DFT results

Q: What does RPBE//rev-vdW-DF2 give for the bond scission of adsorbed RuCl2 that gives RuCl* and Cl* on ruthenium (0001)?
A: The activation barrier from the adsorbed reactant is 0.38 eV.

Q: What does optB88-vdW//rev-vdW-DF2 give for the reaction MoH2Cp2* → MoH2(cyclo[CCHCHCHCH])(Cp)* + H* on Mo(110) precovered with 1.1 (Cp) per nm² (simulation cell of 1.75 nm² in the surface plane) (remark: the same calculation in rev-vdW-DF2 missed its lab check on clean surfaces' barriers; it may split as it lands)?
A: The activation barrier from the adsorbed reactant is 1.00 eV.